* hexagonal lanthana (space group P3̄m1, no. 164): WC (remark: doubtful) mh* (harmonic average over directions) 1.899 m₀
* C₂Cl₄N₃P (space group Cmcm, no. 63), pressurized to 1.5 GPa: DFT (LDA) mh* (harmonic average over directions) 1.196 m₀
* ordered Hf₀.₈Zr₀.₂S₂ (space group C2/m, no. 12), shear strain of +3% between the [010] and [001] directions: rev-vdW-DF2 mh* (harmonic average over directions) 0.711 m₀, strain energy 3.230 meV atom⁻¹, shear stress 1.567 GPa
* YCuSnS₃ (space group P2₁/m, no. 11): DFT (PBEsol) mh* (harmonic average over directions) 0.676 m₀
* AgAuCdO2 (space group C2/c): DFT (r2SCAN) (remark: doubtful) mh* (harmonic average over directions) 0.449 m₀
* Cu₂CdSiTe₄ (space group Aem2, no. 39): PBEsol+D3(BJ) (remark: doubtful: the gap is so narrow that the bands may be inverted) mh* (harmonic average over directions) 0.135 m₀
* GaBN₂ (space group P4̄m2, no. 115): DFT (LDA) mh* (harmonic average over directions) 0.546 m₀
* In3N2P (space group Cmc21): SCAN+rVV10 mh* (harmonic average over directions) 0.117 m₀
* Zn4SSe3 (space group Pmm2): DFT (PBEsol) mh* (harmonic average over directions) 0.269 m₀, Voigt–Reuss–Hill shear modulus 30.23 GPa, E_Hill 79.00 GPa, Poisson's ratio (Voigt–Reuss–Hill average) 0.307, longitudinal wave velocity of the polycrystalline aggregate 4.605 km s⁻¹
* CuScTe₂ (space group P4̄m2, no. 115): DFT (LDA) mh* (harmonic average over directions) 0.557 m₀
* ordered NaAl₀.₅Ga₀.₅S₀.₅Se₁.₅ (space group P1, no. 1), at the lattice parameters of Cu₂AlGaSSe₃: DFT (PBEsol) mh* (harmonic average over directions) 1.321 m₀
* RbKHgTe (space group F4̄3m, no. 216): DFT (LDA) mh* (harmonic average over directions) 0.469 m₀, Voigt–Reuss–Hill shear modulus 10.88 GPa, E_Hill 27.75 GPa, elastic stiffness c11 29.91 GPa, elastic stiffness c12 15.99 GPa